Q: What does PBEsol+D3(BJ) give for a (101)-oriented surface of tristrontium aluminate [No. 139] (11.0 Å thick film)?
A: The electron affinity is 2.21 eV.

Q: What does DFT-PBEsol give for a two-dimensional crystal of CoSb2O3Br2 (remark: not the ground state)?
A: The electron affinity is 4.38 eV.

Q: What does PBEsol+D3(BJ) give for a sheet of BaSbSe2F [P21/c] (2 layers)?
A: The electron affinity is 4.41 eV.

Task: estimate the optB88-vdW result for a (110)-oriented surface of AuGeP2 [No. 122] (7.8 Å thick film).
Answer: electron affinity 5.22 eV

Task: estimate the DFT-PBEsol result for the (100) surface of Sr2SnS3 [C2/c] (12.6 Å film).
Answer: electron affinity 1.82 eV

Q: What does DFT (r2SCAN) give for a (010)-oriented surface of CdZn2Se3 [No. 9] (18.4 Å thick film)?
A: The electron affinity is 4.11 eV.

Q: What does DFT (LDA) give for the (0001) surface of Mg3V2O8 [R-3m] (9.1 Å film)?
A: The electron affinity is 5.60 eV.

Task: estimate the DFT-PBEsol result for a (101)-oriented surface of V2MoO6 [No. 136] (8.1 Å thick film).
Answer: electron affinity 5.49 eV

Q: What does MS-B86bl give for a (11-20)-oriented surface of BaCu2Se2 [No. 164] (4.2 Å thick film)?
A: The electron affinity is 1.81 eV.

Q: What does MGGAC give for a (10-10)-oriented surface of lithium antimony hexafluoride [No. 148] (4.5 Å thick film)?
A: The electron affinity is 6.63 eV.

Task: estimate the r2SCAN+D3(BJ)-ATM result for a (11-20)-oriented surface of KLiS [No. 194] (6.2 Å thick film).
Answer: electron affinity 1.72 eV

Experiment gives V2O5 (Pmmn) an electron affinity of 6.46 eV.
Task: estimate the DFT (LDA) result for a (100)-oriented surface of shcherbinaite (divanadium pentoxide) (5.3 Å thick film).
Answer: electron affinity 6.12 eV

Q: What does DFT-PBEsol give for a (100)-oriented surface of BaSe2S [No. 113] (3.5 Å thick film)?
A: The electron affinity is 3.46 eV.

Q: What does hybrid DFT (HSE06) give for a (001)-oriented surface of CsNaZnS2 [No. 15] (8.2 Å thick film)?
A: The electron affinity is 1.89 eV.

Q: What does hybrid DFT (HSE06) give for a (010)-oriented surface of ordered Rb0.4Na0.6Br [No. 12] (4.5 Å thick film)?
A: The electron affinity is 1.43 eV.

Q: What does hybrid DFT (HSE06) give for a (11-20)-oriented surface of InGa4NAs4 [No. 160] (7.8 Å thick film)?
A: The electron affinity is 3.98 eV.

Task: estimate the hybrid DFT (HSE06) result for a (001)-oriented surface of Ba2CoN2 [No. 139] (12.7 Å thick film) (remark: doubtful).
Answer: electron affinity 0.90 eV

Task: estimate the EV93 result for the (11-20) surface of CsLuTe2 [R-3m] (8.8 Å film).
Answer: electron affinity 1.87 eV

Task: estimate the hybrid DFT (HSE06) result for a (100)-oriented surface of HfMoO4 [No. 65] (13.4 Å thick film) (remark: doubtful).
Answer: electron affinity 4.98 eV

Q: What does hybrid DFT (HSE06) give for a (100)-oriented surface of AuAsO3 [No. 12] (9.7 Å thick film)?
A: The electron affinity is 5.33 eV.

Q: What does hybrid DFT (HSE06) give for a (11-20)-oriented surface of ordered Ba0.5Ca0.5S [No. 194] (6.2 Å thick film)?
A: The electron affinity is 1.65 eV.

Q: What does HSE12s give for a (110)-oriented surface of YScIn2N4 [No. 99] (11.7 Å thick film)?
A: The electron affinity is 2.54 eV.

Task: estimate the DFT (r2SCAN) result for a (010)-oriented surface of InAl2Sb3 [No. 44] (20.0 Å thick film).
Answer: electron affinity 4.10 eV

Q: What does DFT-PBEsol give for a (001)-oriented surface of NaGaAs [No. 12] (21.3 Å thick film)?
A: The electron affinity is 2.62 eV.